First-principles data

Formula & Symmetry & Functional & Remark & Result & measured \\
\hline
Ag1 F4 Na1 & I4/mcm & G0W0 with the Bethe-Salpeter equation (from r2SCAN) & - & calculated G0W0+BSE optical gap 1.85 eV; lowest G₀W₀-BSE excitation energy at Q = 0 1.92 eV; S$_1$ exciton binding energy on the G₀W₀ band structure 3.30 eV & - \\
Be1 Te2 Zn1 & I$\bar{4}$2d & G0W0 with the Wannier-Mott model (from r2SCAN) & with the binding by the Wannier-Mott model & calculated G0W0+BSE optical gap 3.09 eV; lowest G₀W₀-BSE excitation energy at Q = 0 3.15 eV & - \\
Ag1 Al1 Se4 Sn1 & I$\bar{4}$ & G0W0 with the Wannier-Mott model (from r2SCAN) & with the binding by the Wannier-Mott model & calculated G0W0+BSE optical gap 2.30 eV; lowest G₀W₀-BSE excitation energy at Q = 0 2.30 eV & Ag1 Al1 Se4 Sn1 (tetragonal): band gap = 1.85 eV \\
Ge2 O6 Zr1 & P4$_2$/mnm & G0W0 with the Bethe-Salpeter equation (from r2SCAN) & - & calculated G0W0+BSE optical gap 4.60 eV; lowest G₀W₀-BSE excitation energy at Q = 0 4.60 eV; calculated binding energy of the exciton associated with the optical gap 0.42 eV & - \\
Zn$_4$Si$_2$O$_7$(OH)$_2$·H$_2$O & Imm2 & G0W0 with the Bethe-Salpeter equation (from r2SCAN) & estimated for the indirect exciton, with the direct one at 5.97 eV & calculated G0W0+BSE optical gap 5.71 eV & - \\
Hg1 Sb1 Te3 Tl1 & Cmc2$_1$ & G0W0 with the Wannier-Mott model (from r2SCAN) & estimated for the indirect exciton, with the direct one at 0.91 eV, and with the binding by the Wannier-Mott model & calculated G0W0+BSE optical gap 0.67 eV & - \\
Al1 Ba3 Sb3 & Cmce & G0W0 with the Wannier-Mott model (from r2SCAN) & with the binding by the Wannier-Mott model & calculated G0W0+BSE optical gap 1.21 eV; lowest G₀W₀-BSE excitation energy at Q = 0 1.21 eV & - \\
tetragonal SrMoO$_4$ & - & G0W0 with the Bethe-Salpeter equation (from r2SCAN) & - & calculated G0W0+BSE optical gap 4.41 eV; lowest G₀W₀-BSE excitation energy at Q = 0 4.41 eV; calculated binding energy of the exciton associated with the optical gap 1.81 eV & - \\
pyrochlore La$_2$Hf$_2$O$_7$ & Fd$\bar{3}$m & G0W0 with the Bethe-Salpeter equation (from r2SCAN) & - & calculated G0W0+BSE optical gap 6.04 eV; lowest G₀W₀-BSE excitation energy at Q = 0 6.04 eV; calculated binding energy of the exciton associated with the optical gap 0.41 eV & La2Hf2O7 (Fd-3m): band gap = 5.6 eV (film, photoconductivity) \\
K2 S5 Sn2 & C2/c & G0W0 with the Bethe-Salpeter equation (from r2SCAN) & estimated for the indirect exciton, with the direct one at 2.60 eV & calculated G0W0+BSE optical gap 2.38 eV & band gap = 2.36 eV (monoclinic) \\
O8 Ti1 W1 Y2 & C2 & G0W0 with the Bethe-Salpeter equation (from r2SCAN) & estimated for the indirect exciton, with the direct one at 4.15 eV & calculated G0W0+BSE optical gap 4.01 eV & - \\
Mg6 O8 Ti1 & Fm$\bar{3}$m & G0W0 with the Bethe-Salpeter equation (from r2SCAN) & - & calculated G0W0+BSE optical gap 4.81 eV; lowest G₀W₀-BSE excitation energy at Q = 0 4.86 eV; calculated binding energy of the exciton associated with the optical gap 1.97 eV & - \\